DFT results

Li2ZnSnTe4 (space group I-42m) by hybrid DFT (HSE06) -> theoretical least direct gap 1.39 eV